Computed values

According to r²SCAN ΔSCF on r²SCAN+rVV10 geometries, a C atom (in C7H6O; bonded to 3 C) of reacted benzaldehyde (turned into C8H9O (with CH3 from the slab, on Si)) on (101) surface of α-cristobalite SiO2 bearing 2.4 trimethylsiloxy and 2.4 OH groups per square nanometer (adsorbed at a surface density of 0.61 × 10¹⁴ per cm²) (remark: its lab check passed, but had no case like this; one of several forms of this termination; other products may be lower) has a core-level C 1s binding energy (from the vacuum level of the adsorbate-free surface, calibrated to one measured line) of 289.25 eV.